{"compound": "amorphous InGaZnO₄ (a-InGaZnO₄)", "system": "In atom (with a share of the trapped electrons; neighbours O at 2.14, 2.22, 2.24, 2.41 and 2.47 Å; nearest metal Zn at 2.61 Å; 2.01 Å from the defect) at an O vacancy holding one H (charge -1; as H on metal; the missing O was bonded to 3 In and 1 Zn; nearest metals Zn at 1.7 Å, In at 2.0 Å, In at 2.3 Å, In at 2.3 Å and Zn at 3.0 Å)", "method": "HSE06 ΔSCF on r²SCAN geometries", "remark": "not checked against measurements; a learned potential made the glass; it may ionize in a larger cell; metals trap two of the electrons, and in HSE06 such forms are almost never as stable as charge +1; without the cell's charged background, about 0.2 eV higher per unit of positive charge", "core-electron binding energy shift ΔCEBE of In 3d from the In mean in the defect-free film [eV]": -0.87}